Calculated properties

Task: estimate the r2SCAN0 result for CrB-type YSi.
Answer: volume per atom 22 Å³ per atom

Task: estimate the HSE06 with spin-orbit coupling result for zinc blende BSb (single point on the r2SCAN geometry).
Answer: theoretical band gap Eg 1.1 eV